DFT results

Within Stillinger-Weber (force field), Cd6S3Se2Te (#160) is found to have a Voigt–Reuss–Hill shear modulus of 32.22 GPa, an E_VRH of 80.83 GPa, a single-crystal elastic constant C11 of 98.40 GPa, a single-crystal elastic constant C12 of 34.08 GPa, a single-crystal elastic constant C13 of 30.74 GPa and a single-crystal elastic constant C33 of 105.5 GPa. Within PET-OMAD-S+D3(BJ) (machine-learned potential), CdHg2In3S3Sb3 (#8) is found to have a Voigt–Reuss–Hill shear modulus of 14.93 GPa, an E_VRH of 40.64 GPa, a highest zone-center phonon frequency of the computed cell of 294.6 cm-1, a ΔE_mix vs. R3m CdInSbS and R3m HgInSbS of -0.169 meV per atom, a VRH Poisson's ratio of 0.361 and an isotropic aggregate V_P of 3.301 km s⁻¹. Within PET-MAD-S 1.6 (machine-learned potential), STe4Zn5 (#160) is found to have a Voigt–Reuss–Hill shear modulus of 25.83 GPa, an E_VRH of 66.26 GPa, a single-crystal elastic constant C11 of 88.97 GPa, a single-crystal elastic constant C12 of 33.33 GPa, a single-crystal elastic constant C13 of 28.19 GPa and a single-crystal elastic constant C33 of 99.77 GPa. Within SevenNet-0+D3(BJ) (machine-learned potential), As2OS2 (#1) is found to have a Voigt–Reuss–Hill shear modulus of 10.67 GPa, an E_VRH of 27.26 GPa and a VRH Poisson's ratio of 0.278. Within MACE-MPA-0 (machine-learned potential), CsAuCdTe2 (Cmme) is found to have a Voigt–Reuss–Hill shear modulus of 5.39 GPa, an E_VRH of 14.51 GPa, a VRH Poisson's ratio of 0.345, an isotropic aggregate V_P of 1.957 km s⁻¹, a transverse acoustic velocity v_T in polycrystalline form of 0.952 km s⁻¹ and a Debye temperature (elastic) of 93.97 K. NiPd4 (#139) was studied in MACE-MPA-0 (machine-learned potential), where its Voigt–Reuss–Hill shear modulus equals 56.66 GPa, its E_VRH equals 151.6 GPa, its single-crystal elastic constant C11 equals 242.6 GPa, its single-crystal elastic constant C12 equals 82.33 GPa, its single-crystal elastic constant C13 equals 138.6 GPa and its single-crystal elastic constant C33 equals 196.5 GPa. Within PET-OMAD-S (machine-learned potential), B4HfY (#47) is found to have a Voigt–Reuss–Hill shear modulus of 179.3 GPa, an E_VRH of 411.4 GPa, a VRH Poisson's ratio of 0.147, an isotropic aggregate V_P of 7.348 km s⁻¹, a transverse acoustic velocity v_T in polycrystalline form of 4.725 km s⁻¹ and a Debye temperature (elastic) of 700.9 K. Within PET-OMat-S (machine-learned potential), AlCaPt3Zn (#10) is found to have a Voigt–Reuss–Hill shear modulus of 48.13 GPa, an E_VRH of 127.7 GPa, a VRH Poisson's ratio of 0.326, an isotropic aggregate V_P of 4.117 km s⁻¹, a transverse acoustic velocity v_T in polycrystalline form of 2.091 km s⁻¹ and a Debye temperature (elastic) of 266.0 K. Within MACE-MPA-0 (machine-learned potential), BaK2O2 (#164) is found to have a Voigt–Reuss–Hill shear modulus of 15.73 GPa, an E_VRH of 39.89 GPa, a single-crystal elastic constant C11 of 66.12 GPa, a single-crystal elastic constant C12 of 24.87 GPa, a single-crystal elastic constant C13 of 21.11 GPa and a single-crystal elastic constant C33 of 25.48 GPa. F3FrK2 (#164) was studied in DFT (PBEsol), where its Voigt–Reuss–Hill shear modulus equals 14.99 GPa, its E_VRH equals 38.35 GPa, its single-crystal elastic constant C11 equals 48.45 GPa, its single-crystal elastic constant C12 equals 18.44 GPa and its single-crystal elastic constant C13 equals 20.92 GPa. Within PET-OMat-S (machine-learned potential), Mo2Rh3RuSi2 (#107) is found to have a Voigt–Reuss–Hill shear modulus of 127.7 GPa, an E_VRH of 326.0 GPa, a highest zone-center phonon frequency of the computed cell of 367.6 cm-1, a VRH Poisson's ratio of 0.276, an isotropic aggregate V_P of 6.448 km s⁻¹ and a transverse acoustic velocity v_T in polycrystalline form of 3.584 km s⁻¹. Cs4KRb3Te4 (#215) was studied in MACE-MPA-0 (machine-learned potential), where its Voigt–Reuss–Hill shear modulus equals 3.28 GPa, its E_VRH equals 9.00 GPa, its highest zone-center phonon frequency of the computed cell equals 77.03 cm-1, its ΔE_mix vs. F-43m CsRbTe and F-43m CsKTe equals 0.043 meV per atom, its VRH Poisson's ratio equals 0.371 and its isotropic aggregate V_P equals 2.180 km s⁻¹. Within PET-OMAD-S (machine-learned potential), Ba7O8Sr (#187) is found to have a Voigt–Reuss–Hill shear modulus of 29.11 GPa, an E_VRH of 76.99 GPa, a highest zone-center phonon frequency of the computed cell of 424.2 cm-1, a ΔE_mix vs. P63/mmc BaO and P63/mmc SrO of 11.94 meV per atom, a VRH Poisson's ratio of 0.322 and an isotropic aggregate V_P of 4.234 km s⁻¹. Ga3In4P7 (#160) was studied in PET-OMAD-S (machine-learned potential), where its Voigt–Reuss–Hill shear modulus equals 34.47 GPa, its E_VRH equals 88.71 GPa, its single-crystal elastic constant C11 equals 120.4 GPa, its single-crystal elastic constant C12 equals 44.90 GPa, its single-crystal elastic constant C13 equals 38.97 GPa and its single-crystal elastic constant C33 equals 137.7 GPa. Within SevenNet-0 (machine-learned potential), TiMo2Sb (P42/mmc) is found to have a Voigt–Reuss–Hill shear modulus of 58.02 GPa, an E_VRH of 159.1 GPa, a single-crystal elastic constant C11 of 351.6 GPa, a single-crystal elastic constant C12 of 142.2 GPa, a single-crystal elastic constant C13 of 138.9 GPa and a single-crystal elastic constant C33 of 307.6 GPa. Within MACE-MPA-0 (machine-learned potential), Co3FeMnSc (#160) is found to have a Voigt–Reuss–Hill shear modulus of 56.19 GPa, an E_VRH of 146.8 GPa, a highest zone-center phonon frequency of the computed cell of 296.2 cm-1, a ΔE_mix vs. F-43m ScMnFe4 and F-43m ScMnCo4 of -12.41 meV per atom, a VRH Poisson's ratio of 0.306 and an isotropic aggregate V_P of 5.381 km s⁻¹. Within PET-MAD-S 1.6 (machine-learned potential), SiWZr (#46) is found to have a Voigt–Reuss–Hill shear modulus of 96.99 GPa, an E_VRH of 245.7 GPa, a VRH Poisson's ratio of 0.266, an isotropic aggregate V_P of 5.476 km s⁻¹, a transverse acoustic velocity v_T in polycrystalline form of 3.090 km s⁻¹ and a Debye temperature (elastic) of 401.8 K. Mn2Bi (P4/nmm) was studied in HSE06 hybrid DFT (remark: not the ground state; doubtful), where its Voigt–Reuss–Hill shear modulus equals 22.46 GPa, its E_VRH equals 59.00 GPa, its single-crystal elastic constant C11 equals 84.07 GPa, its single-crystal elastic constant C12 equals 34.45 GPa, its single-crystal elastic constant C13 equals 35.12 GPa and its single-crystal elastic constant C33 equals 98.09 GPa. Within MACE-MPA-0 (machine-learned potential), PPdZn (#216) is found to have a Voigt–Reuss–Hill shear modulus of 5.68 GPa, an E_VRH of 16.73 GPa, a single-crystal elastic constant C11 of 107.7 GPa, a single-crystal elastic constant C12 of 95.76 GPa, a single-crystal elastic constant C44 of 5.50 GPa and a VRH Poisson's ratio of 0.472. Within PET-OMAD-S (machine-learned potential), MgSe2Zn (#122) is found to have a Voigt–Reuss–Hill shear modulus of 19.22 GPa, an E_VRH of 51.45 GPa, a ΔE (vs. P-4m2 phase) of -4.19 meV per atom, a VRH Poisson's ratio of 0.339, an isotropic aggregate V_P of 4.307 km s⁻¹ and a transverse acoustic velocity v_T in polycrystalline form of 2.128 km s⁻¹. GeO4Zr (#88) (at p = 10 GPa) was studied in PET-OMAD-S (machine-learned potential), where its Voigt–Reuss–Hill shear modulus equals 96.75 GPa, its E_VRH equals 258.4 GPa, its single-crystal elastic constant C11 equals 448.8 GPa, its single-crystal elastic constant C12 equals 206.9 GPa, its single-crystal elastic constant C13 equals 167.6 GPa and its single-crystal elastic constant C33 equals 388.0 GPa. Within DFT (PBEsol), In2LaO6Sc (#148) is found to have a Voigt–Reuss–Hill shear modulus of 55.01 GPa, an E_VRH of 144.0 GPa, a single-crystal elastic constant C11 of 229.8 GPa, a single-crystal elastic constant C12 of 98.20 GPa and a single-crystal elastic constant C13 of 74.32 GPa. Within PET-MAD-S 1.6 (machine-learned potential), Ti2PtPd (Cmmm) is found to have a Voigt–Reuss–Hill shear modulus of 71.37 GPa, an E_VRH of 188.0 GPa, a VRH Poisson's ratio of 0.317, an isotropic aggregate V_P of 4.972 km s⁻¹, a transverse acoustic velocity v_T in polycrystalline form of 2.572 km s⁻¹ and a Debye temperature (elastic) of 345.4 K. Within BEEF-vdW, As2CdRb2Zn (#187) is found to have a Voigt–Reuss–Hill shear modulus of 15.67 GPa, an E_VRH of 38.72 GPa, a single-crystal elastic constant C11 of 63.55 GPa, a single-crystal elastic constant C12 of 24.78 GPa, a single-crystal elastic constant C13 of 7.07 GPa and a single-crystal elastic constant C33 of 33.14 GPa.